Calculated properties

Σ27 (115)[1-10] symmetric tilt grain boundary in rock-salt TiN; LAK + Landauer transport (remark: the same calculation in r2SCAN missed its lab check on pure metals' clean boundaries); specific resistance 2.25 fΩ m²; mean electron reflection probability 72.8 %; Landauer conductance per area 0.3231 ×10¹⁵ S/m²
Al solute at the Σ9(114)[1-10] STGB in fcc Ir, areal solute density 1/1.25 nm⁻²; r2SCAN meta-GGA (remark: only its sign was checked against measurements; the parted cell's thin grains changed as it relaxed); Rice-Wang change in the work of separation per solute atom (negative if embrittling) (solute left where the cleavage finds it) -0.24 eV; change in the work of separation per area (solute left where the cleavage finds it) -0.03 J/m²
amorphous gallium zinc oxide with an atomic Ga:Zn ratio of 1:1, Ga atom (bonded to 4 O; 2.12 Å from the defect) at an O vacancy holding two H (charge +2; as one H on metal and a hydroxyl; the missing O was bonded to 2 Ga and 1 Zn; nearest metals Ga at 1.7 Å, Ga at 2.1 Å, Zn at 2.2 Å, Zn at 3.3 Å and Zn at 3.5 Å); LAK on r2SCAN geometries (remark: such values missed their lab check; a learned potential made the glass); quadrupole coupling C_Q of ⁷¹Ga 24.1 MHz
NH₂/NH-terminated amorphous Si₃N₄ (4.3 NH₂/nm², 4.3 NH/nm²), bis(ethylcyclopentadienyl)ruthenium adsorbed on a full inhibitor layer of CF3COOH (bound by CF3COOH + NH2* → C2O2F3* + NH3; 3.4 per nm²), at a gas pressure of 10 Pa, in a 1.16 nm² simulation cell; transition-state theory on HSE06-D3(BJ)//r2SCAN+rVV10 (remark: not checked against measurements; one patch of a glass that a learned potential made; the slab has a lower form; with estimated vibrations); log10 of the equilibrium fractional coverage by the intact molecule, ignoring reactions (250 °C) -9.6
AlN(0001) with NH₂ (θ = 3/4) and NH₃ (θ = 1/4) coadsorbed on separate top-layer Al atoms, F atom (bonded to Al of the surface; accepting an H bond from N) of reacted XeF2 (split into Xe (with no bond to the surface), F (with no bond to the surface) and F (on Al)), coverage 1.00 × 10¹⁴ cm⁻²; PBEsol ΔSCF on r2SCAN+rVV10 geometries (remark: not checked against measurements; the slab has an unscreened polarization field; other products may be lower); core-level F 1s binding-energy shift (relative to F bonded to Xe in gaseous XeF2) -2.68 eV
amorphous In2O3, O atom (neighbours In at 2.15 Å (which has 6 O), In at 2.18 Å (5 O), In at 2.23 Å (4 O), In at 2.43 Å (5 O); 2.9 Å from the defect) at an O vacancy (charge +1; the missing O was bonded to 3 In; nearest metals In at 1.9 Å, In at 2.0 Å, In at 2.9 Å, In at 3.6 Å and In at 3.7 Å); LAK on r2SCAN geometries (remark: a learned potential made the glass; it may ionize in a larger cell; this form is never the stable one in HSE06); net s spin on the atom (in its PAW sphere) 0.005 electrons; net p spin on the atom (in its PAW sphere) 0.047 electrons
reaction in which aqueous H₂O₂ retains its O–O bond while splitting the Hf–N bond of a Hf(OH)₃-NHHf(OH)₃ cluster mimicking an oxidized hafnium nitride surface, 3 additional explicit water molecules, 1 M etchant, pathway in which the metal first binds the incoming group; B3LYP-D4/C-PCM (remark: this method missed its lab check; the metal has fewer neighbors than in many solids, so may react far more easily than its film; the metal may hold too few waters; ωB97M-V's barriers on metals are below measured ones; forms with a further bridge, which can be much lower, were left out); Gibbs energy rise at 25 °C (between the two points that set ωB97M-V's barrier) 52.8 kJ/mol
gaseous CHF3, name: trifluoromethane; B2GP-PLYP-D3(BJ)//ωB97X-D3(BJ) (remark: not checked against measurements; the ion is at best metastable); adiabatic electron affinity (the anion is in loosely held pieces) -0.86 eV; anion vertical detachment energy (the anion is in loosely held pieces) 3.43 eV
rutile SnO₂, Hᵢ–In_Sn complex, most favourable atomic arrangement for each defect charge; HSEsol (remark: the supercell may bias an open shell's anisotropy; not checked against measurements); slope of the formation energy with tensile biaxial strain in the (001) plane (charge +1, Fermi level at the valence band top) -110 meV/%; slope of the formation energy with tensile strain under uniaxial stress along [100] (charge +1, Fermi level at the valence band top, minimum over orientations) -50 meV/%; slope of the formation energy with tensile strain under uniaxial stress along [100] (charge +1, Fermi level at the valence band top, maximum over orientations) 6 meV/%
Mg₂Hg (Pnma, no. 62), at the r2SCAN equilibrium geometry, lattice constants ordered b < a < c; r2SCAN+SOC + Boltzmann transport with a constant relaxation time (remark: the same calculation in r2SCAN missed its lab check on Hall coefficients for a constant mean free path; the mean Hall coefficient's sign depends on the scattering that is assumed); ordinary weak-field Hall coefficient at 295 K (negative if electron-like) (field along a) 1.64 ×10⁻¹⁰ m³/C; ordinary weak-field Hall coefficient at 295 K (negative if electron-like) (field along b) -1.26 ×10⁻¹⁰ m³/C; ordinary weak-field Hall coefficient at 295 K (negative if electron-like) (field along c) 2.15 ×10⁻¹⁰ m³/C; ordinary weak-field Hall coefficient at 295 K (negative if electron-like) (averaged over directions) 0.841 ×10⁻¹⁰ m³/C
CNH₂* → NH₂* + C* on Al-terminated γ-TiAl(110); RPBE//rev-vdW-DF2; activation barrier from the adsorbed reactant 0.64 eV
(101) facet of SiO₂ in the α-cristobalite phase capped with 4.9 F per nm², surface Si atom (bonded to F and 3 O; 1.4 Å below the surface's top heavy atom; one of 4 alike); PBEsol ΔSCF on r2SCAN+rVV10 geometries (remark: its lab check passed, but had no case like this); core-level Si 2p3/2 binding energy (from the vacuum level, calibrated to one measured line) 109.74 eV; core-level Si 2p3/2 binding-energy shift (relative to the substrate's own line) 0.23 eV
gas-phase reaction ZrCl4(py) → ZrCl4 + pyridine, py: pyridine; a collision-limit estimate on PBE0-D3(BJ) (remark: not checked against measurements); log10 of an upper bound on the high-pressure rate constant in s⁻¹ (200 °C) 7.7; log10 of an upper bound on the high-pressure rate constant in s⁻¹ (300 °C) 9.5; log10 of an upper bound on the high-pressure rate constant in s⁻¹ (400 °C) 10.7
F-transfer step from adsorbed AlF₃ to the Mo(110) surface, AlF₃* → AlF₂* + F*; harmonic transition-state theory on r2SCAN+rVV10//rev-vdW-DF2 (remark: the same calculation in rev-vdW-DF2 missed its lab check on barriers); log10 of the forward rate constant in s⁻¹ (200 °C) 7.4; log10 of the forward rate constant in s⁻¹ (300 °C) 8.4; log10 of the forward rate constant in s⁻¹ (400 °C) 9.1; log10 of the backward rate constant in s⁻¹ (300 °C, per site at unit coverages) 11.6; log10 of the reaction probability per collision from the gas (300 °C) 0.0
0.463 at.% Ge-substituted Si (Fd-3m, impurity density 2.3×10²⁰ cm⁻³), neutral dopants in a periodic supercell, undoped r2SCAN lattice parameters, without SOC; LAK on r2SCAN geometries (remark: not checked against measurements; the relaxation didn't fully converge); computed gap between the doped cell's filled and empty bands (at the sampled k-points) 1.132 eV
hydrogenated amorphous SiCN with 21 atomic percent hydrogen (simulated as Si₄₆N₃₂C₂₆H₂₈), one HF molecule, most stable location in one simulation box, center-to-nearest-atom distance in undisturbed glass: 2.22 Å, shortest contact: H···N 1.60 Å; PBE0-D3(BJ) on r2SCAN+rVV10 geometries (remark: not checked against measurements; the glass is a bond-switching model; for the intact gas, which may also react with the glass); solution energy (from the free gas, negative if bound) -0.71 eV
monoclinic ZrO2 (P21/c), As on O's site, charge 0, spin 1/2, on the O site with 3 Zr at a mean 2.09 Å, about C1 symmetry, nucleus: Zr with 6 O at 2.07 to 2.29 Å and 1 As at 2.53 Å, 2.53 Å from the atom with the most spin; HSE06 hybrid DFT (remark: this charge is never the stable one); net f spin on the atom (in its PAW sphere) 0.001 electrons
fourth transition state in the aqueous cleavage of the Si-O bond of SiF3-OSiH3 (a cluster model of SiO2) by water (helped by H2PO4⁻), 3 further explicit waters, etchant at 1 mol/L, associative path; at this point: Si-O breaks; ωB97M-V/SMD//B3LYP-D4; Si-O Wiberg bond order (bond to the leaving group) 0.14; intrinsic atomic orbital charge on the central Si 2.08 e; intrinsic atomic orbital charge on the leaving O -0.90 e
a-InGaZnO₄ at a low density of 5.53 g/cm³, O atom (bonded to 1 In, 1 Ga and 1 Zn; 3.62 Å from the defect) at an O vacancy (charge 0; the missing O was bonded to 2 In, 1 Ga and 1 Zn; nearest metals Zn at 1.5 Å, Ga at 1.6 Å, In at 2.3 Å, In at 2.6 Å and Zn at 3.8 Å); r2SCAN meta-GGA (remark: such values missed their lab check; a learned potential made the glass); quadrupole coupling C_Q of ¹⁷O -3.85 MHz; field-gradient asymmetry η 0.81
a-HfO₂ with a surface OH coverage of 6.7 per nm², bis(cyclopentadienyl)dimethylhafnium adsorbed on a full inhibitor layer of acetic acid (bound by AcOH + OH* → C2H3O2* + H2O; 6.7 per nm²), supercell area of 1.19 nm²; transition-state theory on rev-vdW-DF2//r2SCAN+rVV10 (remark: not checked against measurements; one patch of a glass that a learned potential made; with estimated vibrations); Arrhenius activation energy of molecular desorption (250 °C) 0.60 eV; log10 of the rate constant of molecular desorption in s⁻¹ (150 °C) 10.7; log10 of the rate constant of molecular desorption in s⁻¹ (250 °C) 12.0; log10 of the rate constant of molecular desorption in s⁻¹ (350 °C) 12.9
reaction NiCl2(g) → Ni(s) + Cl2(g); ωB97M(2) with measured sublimation enthalpies (remark: the same calculation in ωB97M-V missed its lab check); reaction enthalpy at 298 K 0.96 eV
amorphous In-Ga-Zn-O (In:Ga:Zn = 3:2:1), Ga atom (bonded to 4 O; 2.64 Å from the defect) at interstitial H (charge -1; as a hydroxyl; nearest metals Zn at 2.3 Å, In at 2.5 Å, Ga at 2.6 Å, In at 2.8 Å and In at 3.4 Å); r2SCAN meta-GGA (remark: not checked against measurements; a learned potential made the glass; it may ionize in a larger cell; metals trap two of the electrons, and in HSE06 such forms are almost never as stable as charge +1; without the cell's charged background, about 0.2 eV higher per unit of positive charge; with the core hole its sign may differ); initial-state Ga 1s binding-energy shift (relative to its element's mean in the defect-free film) -0.38 eV; initial-state Ga 1s binding-energy shift (relative to the same atom without the defect) 0.27 eV
tetragonal perovskite BaTiO₃, point defect B_Ti; r2SCAN meta-GGA (remark: the perfect host is probably unstable at 0 K; this charge state isn't settled); Bader charge of the B atom (defect charge +3) 2.41 e; Bader charge of the B atom (defect charge +2) 2.41 e; Bader charge of the B atom (defect charge -1) 2.39 e
vacancy of Hf beside a vacancy of S in free-standing monolayer 1T-HfS2; r2SCAN+rVV10+SOC (remark: one charge is never the lowest in HSE06 (negative U); such values missed their lab check); transition level above valence band (0/-1) 1.37 eV; transition level below conduction band (0/-1) 0.19 eV; transition level relative to the vacuum level (0/-1) -5.27 eV; transition level above valence band (-1/-2) 0.96 eV; transition level below conduction band (-1/-2) 0.60 eV; transition level relative to the vacuum level (-1/-2) -5.68 eV